Crystal & Space group & Functional & Result \\
\hline
Al4AuBa2Si3 & P-4m2, No. 115 & r2SCAN & imaginary part of the interband dielectric function at 0.5 eV 64; imaginary part of the interband dielectric function at 0.75 eV 32; imaginary part of the interband dielectric function at 1 eV 28; imaginary part of the interband dielectric function at 1.25 eV 27; imaginary part of the interband dielectric function at 1.5 eV 27; imaginary part of the interband dielectric function at 2 eV 20 \\
RhCo2Si2 & P4/mbm, No. 127 & r2SCAN & imaginary part of the interband dielectric function at 0.5 eV 50; imaginary part of the interband dielectric function at 0.75 eV 34; imaginary part of the interband dielectric function at 1 eV 32; imaginary part of the interband dielectric function at 1.25 eV 21; imaginary part of the interband dielectric function at 1.5 eV 15; imaginary part of the interband dielectric function at 2 eV 11 \\
Sn3Pt4MgCa2 & P-4m2, No. 115 & r2SCAN & imaginary part of the interband dielectric function at 3 eV 7.6; imaginary part of the interband dielectric function at 5 eV 5.7 \\
Cu4Tb3Ge4 & Immm, No. 71 & r2SCAN & imaginary part of the interband dielectric function at 3 eV 17; imaginary part of the interband dielectric function at 5 eV 9.6 \\
scandium monoxide & P63/mmc, No. 194 & r2SCAN & imaginary part of the interband dielectric function at 0.5 eV 11; imaginary part of the interband dielectric function at 0.75 eV 7.0; imaginary part of the interband dielectric function at 1 eV 5.1; imaginary part of the interband dielectric function at 1.25 eV 4.6; imaginary part of the interband dielectric function at 1.5 eV 4.9; imaginary part of the interband dielectric function at 2 eV 5.3 \\
AgRh4La2Sb3 & P-4m2, No. 115 & r2SCAN & imaginary part of the interband dielectric function at 0.5 eV 43; imaginary part of the interband dielectric function at 0.75 eV 40; imaginary part of the interband dielectric function at 1 eV 35; imaginary part of the interband dielectric function at 1.25 eV 24; imaginary part of the interband dielectric function at 1.5 eV 18; imaginary part of the interband dielectric function at 2 eV 15 \\
In3Rh3Mg2 & Immm, No. 71 & r2SCAN & imaginary part of the interband dielectric function at 3 eV 9.8; imaginary part of the interband dielectric function at 5 eV 8.3 \\
Ni2GaP & P21/c & r2SCAN & imaginary part of the interband dielectric function at 0.5 eV 57; imaginary part of the interband dielectric function at 0.75 eV 37; imaginary part of the interband dielectric function at 1 eV 26; imaginary part of the interband dielectric function at 1.25 eV 26; imaginary part of the interband dielectric function at 1.5 eV 24; imaginary part of the interband dielectric function at 2 eV 20 \\
Ga2GeBi & I-42d, No. 122 & r2SCAN+rVV10 & imaginary part of the interband dielectric function at 0.5 eV 7.4; imaginary part of the interband dielectric function at 0.75 eV 3.6; imaginary part of the interband dielectric function at 1 eV 3.4; imaginary part of the interband dielectric function at 1.25 eV 5.9; imaginary part of the interband dielectric function at 1.5 eV 8.2; imaginary part of the interband dielectric function at 2 eV 8.5 \\
Zn2NiNb & P4/mmm, No. 123 & r2SCAN & imaginary part of the interband dielectric function at 3 eV 16; imaginary part of the interband dielectric function at 5 eV 8.5 \\
Ir2LaSrGe4 & Amm2, No. 38 & r2SCAN & imaginary part of the interband dielectric function at 3 eV 8.7; imaginary part of the interband dielectric function at 5 eV 7.7 \\
BaCu4Sb2 & R-3m & r2SCAN & imaginary part of the interband dielectric function at 0.5 eV 17; imaginary part of the interband dielectric function at 0.75 eV 11; imaginary part of the interband dielectric function at 1 eV 9.4; imaginary part of the interband dielectric function at 1.25 eV 8.1; imaginary part of the interband dielectric function at 1.5 eV 10; imaginary part of the interband dielectric function at 2 eV 16 \\
Ir4MgCa2P3 & P-4m2, No. 115 & r2SCAN & imaginary part of the interband dielectric function at 3 eV 12; imaginary part of the interband dielectric function at 5 eV 6.4 \\
Mn2ZrGe2 & I4/mmm, No. 139 & r2SCAN & imaginary part of the interband dielectric function at 0.5 eV 46; imaginary part of the interband dielectric function at 0.75 eV 39; imaginary part of the interband dielectric function at 1 eV 26; imaginary part of the interband dielectric function at 1.25 eV 23; imaginary part of the interband dielectric function at 1.5 eV 21; imaginary part of the interband dielectric function at 2 eV 19 \\
Sn2Cu4Sc3Si2 & Immm, No. 71 & r2SCAN & imaginary part of the interband dielectric function at 3 eV 18; imaginary part of the interband dielectric function at 5 eV 9.7 \\
GaAu3Ca2 & Cm, No. 8 & r2SCAN & imaginary part of the interband dielectric function at 3 eV 7.6; imaginary part of the interband dielectric function at 5 eV 5.6 \\
Zn4Pd4Mg5 & I4/m, No. 87 & r2SCAN & imaginary part of the interband dielectric function at 3 eV 6.8; imaginary part of the interband dielectric function at 5 eV 3.7 \\
Y2Ir4InSn3 & P-4m2 & r2SCAN & imaginary part of the interband dielectric function at 0.5 eV 58; imaginary part of the interband dielectric function at 0.75 eV 39; imaginary part of the interband dielectric function at 1 eV 26; imaginary part of the interband dielectric function at 1.25 eV 22; imaginary part of the interband dielectric function at 1.5 eV 18; imaginary part of the interband dielectric function at 2 eV 16 \\
Sr2LaZn & P4mm & r2SCAN & imaginary part of the interband dielectric function at 0.5 eV 53; imaginary part of the interband dielectric function at 0.75 eV 37; imaginary part of the interband dielectric function at 1 eV 41; imaginary part of the interband dielectric function at 1.25 eV 22; imaginary part of the interband dielectric function at 1.5 eV 24; imaginary part of the interband dielectric function at 2 eV 12 \\
CuPtSc & Cmcm, No. 63 & r2SCAN & imaginary part of the interband dielectric function at 3 eV 12; imaginary part of the interband dielectric function at 5 eV 13 \\
Al2ZnSc & P4/mmm, No. 123 & r2SCAN & imaginary part of the interband dielectric function at 0.5 eV 22; imaginary part of the interband dielectric function at 0.75 eV 22; imaginary part of the interband dielectric function at 1 eV 21; imaginary part of the interband dielectric function at 1.25 eV 21; imaginary part of the interband dielectric function at 1.5 eV 20; imaginary part of the interband dielectric function at 2 eV 28 \\
PdTi10Sb5 & I422, No. 97 & r2SCAN & imaginary part of the interband dielectric function at 3 eV 14; imaginary part of the interband dielectric function at 5 eV 9.9 \\
Zn5Au4Hf & P4/mmm, No. 123 & r2SCAN & imaginary part of the interband dielectric function at 3 eV 13; imaginary part of the interband dielectric function at 5 eV 5.0 \\
AuLaBaSi3 & Fmmm, No. 69 & r2SCAN & imaginary part of the interband dielectric function at 0.5 eV 27; imaginary part of the interband dielectric function at 0.75 eV 16; imaginary part of the interband dielectric function at 1 eV 15; imaginary part of the interband dielectric function at 1.25 eV 16; imaginary part of the interband dielectric function at 1.5 eV 15; imaginary part of the interband dielectric function at 2 eV 19 \\
AuPdCa2 & P21/m, No. 11 & r2SCAN & imaginary part of the interband dielectric function at 0.5 eV 20; imaginary part of the interband dielectric function at 0.75 eV 17; imaginary part of the interband dielectric function at 1 eV 13; imaginary part of the interband dielectric function at 1.25 eV 15; imaginary part of the interband dielectric function at 1.5 eV 20; imaginary part of the interband dielectric function at 2 eV 16 \\
Ag3Sr2 & Cmcm, No. 63 & r2SCAN & imaginary part of the interband dielectric function at 3 eV 3.7; imaginary part of the interband dielectric function at 5 eV 3.2 \\
InMg2La & F-43m, No. 216 & r2SCAN & imaginary part of the interband dielectric function at 0.5 eV 70; imaginary part of the interband dielectric function at 0.75 eV 79; imaginary part of the interband dielectric function at 1 eV 31; imaginary part of the interband dielectric function at 1.25 eV 15; imaginary part of the interband dielectric function at 1.5 eV 12; imaginary part of the interband dielectric function at 2 eV 30 \\
PuPd5 & Cmmm & r2SCAN & imaginary part of the interband dielectric function at 0.5 eV 59; imaginary part of the interband dielectric function at 0.75 eV 33; imaginary part of the interband dielectric function at 1 eV 29; imaginary part of the interband dielectric function at 1.25 eV 29; imaginary part of the interband dielectric function at 1.5 eV 28; imaginary part of the interband dielectric function at 2 eV 20 \\
InMgLa2 & P4/mmm, No. 123 & r2SCAN & imaginary part of the interband dielectric function at 0.5 eV 18; imaginary part of the interband dielectric function at 0.75 eV 20; imaginary part of the interband dielectric function at 1 eV 39; imaginary part of the interband dielectric function at 1.25 eV 35; imaginary part of the interband dielectric function at 1.5 eV 29; imaginary part of the interband dielectric function at 2 eV 21 \\
Bi3Te2Se & P-3m1 & r2SCAN+rVV10 & imaginary part of the interband dielectric function at 0.5 eV 18; imaginary part of the interband dielectric function at 0.75 eV 16; imaginary part of the interband dielectric function at 1 eV 16; imaginary part of the interband dielectric function at 1.25 eV 18; imaginary part of the interband dielectric function at 1.5 eV 23; imaginary part of the interband dielectric function at 2 eV 46 \\
Al20Ti2La & Fd-3m, No. 227 & r2SCAN & imaginary part of the interband dielectric function at 0.5 eV 121; imaginary part of the interband dielectric function at 0.75 eV 152; imaginary part of the interband dielectric function at 1 eV 103; imaginary part of the interband dielectric function at 1.25 eV 74; imaginary part of the interband dielectric function at 1.5 eV 45; imaginary part of the interband dielectric function at 2 eV 27 \\
Ga3CuPt4La2 & P-4m2, No. 115 & r2SCAN & imaginary part of the interband dielectric function at 0.5 eV 84; imaginary part of the interband dielectric function at 0.75 eV 54; imaginary part of the interband dielectric function at 1 eV 35; imaginary part of the interband dielectric function at 1.25 eV 28; imaginary part of the interband dielectric function at 1.5 eV 22; imaginary part of the interband dielectric function at 2 eV 15 \\